adsorbed atomic I on Al/Rh-terminated, (110)-oriented RhAl predosed with P to a coverage of 7.9 × 10¹⁴ atoms/cm², 1.01 nm² cell / rev-vdW-DF2 (remark: the layer has a lower arrangement that the search missed; the search may have missed a lower arrangement of the layer) / minimum bond length from adsorbed-species iodine to surface aluminum 2.67 Å
adsorbate-free Mo(110), surface Mo atom (bonded to H and 10 Mo, and to Al of the adsorbate; level with the adsorbate-free surface's top heavy atom) beside the adsorbed product of the step AlHMe2 → AlMe2* + H*, coverage 0.89 per nm² / RPBE ΔSCF on r2SCAN+rVV10 geometries (remark: its lab check passed, but had no case like this; the product may have lower forms) / Mo 3d5/2 binding energy (referenced to the Fermi level, calibrated to one measured line) 227.60 eV / ΔE_B(Mo 3d5/2) relative to the substrate line -0.29 eV
m-ZrO₂ (001) slab in vacuum (P21/c, 6 cation layers), 2×1 cell, bare, doped with 2 Al for Zr and 1 O vacancy per 54 Å² cell, dopants in the second cation layer / r2SCAN on r2SCAN+rVV10 geometries (remark: not checked against measurements) / solution energy relative to corundum and monoclinic ZrO₂ 0.702 eV per Al / Δ(E_vac,near − E_vac,far) on doping (faces near to and far from the dopants) 0.50 eV
amorphous Ga2O3, O atom (bonded to 3 Ga; 2.96 Å from the defect) at an O vacancy (charge 0; the missing O was bonded to 4 Ga; nearest metals Ga at 1.2 Å, Ga at 1.7 Å, Ga at 2.2 Å, Ga at 2.5 Å and Ga at 3.5 Å) / r2SCAN (remark: such values missed their lab check; a learned potential made the glass) / C_Q (e²qQ/h) of ¹⁷O 4.48 MHz / asymmetry η_Q of the quadrupole coupling tensor 0.31
In-Zn-O in the amorphous phase (In:Zn at. ratio 5:1), O atom (neighbours In at 2.14 Å (which has 6 O), In at 2.21 Å (5 O), In at 2.27 Å (5 O), In at 2.36 Å (5 O); 1.92 Å from the defect) at an O vacancy (charge +2; the missing O was bonded to 2 In and 1 Zn; nearest metals In at 1.9 Å, Zn at 2.0 Å, In at 2.2 Å, In at 3.0 Å and In at 3.2 Å), 1 eV broadening, energy scale calibrated to ZnO's measured peak / r2SCAN with half a core hole (remark: such values missed their lab check; a learned potential made the glass; the structure isn't a minimum in HSE06) / O K-edge absorption onset at a cross section of 0.25 Mb 531.30 eV / center of mass of the O K-edge XAS spectrum between 528 and 548 eV 537.89 eV / oxygen K-edge absorption peak energy (1st of 2 peaks) 533.2 eV / O K-edge XAS peak position (peak 2 of 2) 538.9 eV
Ga-Zn-O in the amorphous phase (Ga:Zn at. ratio 1:5), O atom (bonded to 4 Zn; 3.14 Å from the defect) at an O vacancy (charge 0; the missing O was bonded to 1 Ga and 2 Zn; nearest metals Ga at 1.5 Å, Zn at 1.5 Å, Zn at 1.8 Å, Ga at 3.1 Å and Zn at 3.2 Å) / HSE06 on r2SCAN geometries (remark: such values missed their lab check; a learned potential made the glass) / C_Q (e²qQ/h) of ¹⁷O -0.55 MHz
a shorted capacitor of polar (Pca21) Hf0.5Zr0.5O2 (111) between Pt(111) electrodes, 6 cation planes thick, ordered alloy, fcc Pt strained to fit the film, abrupt single-domain model, polarization counted from cubic fluorite, with W in place of all the outermost cations and 1 O added for each outermost cation at its top interface, polarized toward the top interface / PBEsol on r2SCAN+rVV10 geometries (remark: not checked against measurements; an electrode reconstructed; the film became distorted at an interface) / out-of-plane electric field E_film (negative if opposed to the polarization P) -2.7 MV/cm
a free-standing (100) film of 6 cation layers cut from non-polar orthorhombic (Pbcn) Hf0.5Zr0.5O2, indexed on a 4.9 × 5.7 × 5.2 Å cell, Hf and Zr in alternate planes, with 1 × (O replaced by 2 F) on each face per 30 Å² cell / r2SCAN+rVV10 (remark: the same calculation in HSE06 missed its lab check; the k-mesh can miss a band edge) / E_vac − E_VBM(bulk) averaged over both surfaces 8.69 eV
MgO [Fm-3m], Re on Mg's site, net spin 3 μB at charge +2 and 2 μB at charge +1 / r2SCAN (remark: such energies were too low in their lab check) / vertical PL energy, conduction band electron captured by the defect at q = +2 1.60 eV / vertical photoionisation energy for electron release from charge state +1 3.95 eV / E_em^vert (h⁺ capture, initial q = +1) 1.74 eV / vertical photoionisation energy for hole release from charge state +2 4.10 eV
rutile (titanium(IV) oxide), Re on the Ti site (ReTi), net spin 3 μB at charge 0 and 4 μB at charge -1 / DD-r2SCAN (remark: the spin is unsure; depends on the cell's size; such values missed their lab check) / vertical photoionisation energy for electron release from charge state -1 1.13 eV
bare TiN(100) surface, C atom (bonded to 3 H and C; one of 4 alike) of intact adsorbed Hf(NEtMe)4, coverage 0.56 per nm² / PBEsol ΔSCF on r2SCAN+rVV10 geometries (remark: not checked against measurements; the hole is probably overscreened in this small cell; a charge-transfer final state, so the main line may lie higher) / core-level C 1s binding-energy shift (relative to C bonded to 3 H and C in gaseous Hf(NEtMe)4, after adding the adsorbate-free surface's work function) -1.04 eV
gas-phase ligand exchange MoH2(EtCp)2 + Zn(C2H5)2 → MoH(C2H5)(EtCp)2 + ZnH(C2H5) / ωB97X-D3(BJ) / reaction entropy change ΔS at 298 K and a pressure of 1 bar -35.2 J/(mol K) / zero-point vibrational energy contribution to the heat of reaction 1.1 kJ/mol
α-gallium mononitride, Ca–Al complex (CaGa–AlGa), charge +1, spin 1, about C1 symmetry, nucleus: Al with 4 N at 1.85 to 1.91 Å, part of the defect, 4.0 Å from the atom with the most spin / r2SCAN on HSE06 geometries / aluminum-27 nuclear quadrupole coupling eQV_zz/h 3.13 MHz / integrated spin magnetization in the atom's Voronoi volume -0.001 electrons
tetragonal (P42/nmc) ZrO2, clamped to the polar phase's (101) plane at +3% biaxial strain, in its own lowest orientation / PBEsol (remark: the same calculation in r2SCAN+rVV10 missed its lab check; the tetragonal cell is distorted, and is tetragonal only on average) / total energy difference with respect to the Pca2_1 ferroelectric film -2.7 meV per formula unit
N_2O≡Sb in place of N_2O≡Si• near the interface of Si₄O₅N₂ on Si(001), 4.1 Å into the amorphous Si4O5N2 from interface 1 / HISS (remark: one site in one model; not checked against measurements) / passivation reaction energy (negative if exothermic) exchanging atoms with rhombohedral Sb and Si (Fermi level at mid-gap of Si) 2.66 eV
an O vacancy near the interface of amorphous Al2O3 on β-Ga2O3(-201), 3.7 Å into the amorphous Al2O3 from interface 1, at a site bonded to 3 Al / HSE06 (remark: one site in one model) / net magnetic moment (spin only) in charge state +2 0.00 μB / d_min(Al–Al) across the vacancy, q = +2 4.25 Å